First-principles data

At the MS0 level, ordered Ga0.8Al0.2P0.6As0.4 [Imm2] shows a calculated energy band gap of 1.7 eV.

According to DFT-LDA, Ir2MgO6 [P-42_1m] (remark: doubtful: it includes the strain energy of another functional's geometry) has a ΔH_f of -1.6 eV/atom.

According to HSE06 hybrid DFT, MnIn3Mg2S8 [R-3m] (under 0.5 GPa pressure) has a max. atomic spin moment m_s of 4.183 Bohr magnetons.

At the GLLB-SC level, InAlPAs [Pmm2] (remark: doubtful) shows an effective mass of electrons of 0.32 m0.